Calculated properties

A (011) slab of biphenyl (C₁₂H₁₀) was studied in r2SCAN+rVV10, where its surface energy equals 0.16 J/m².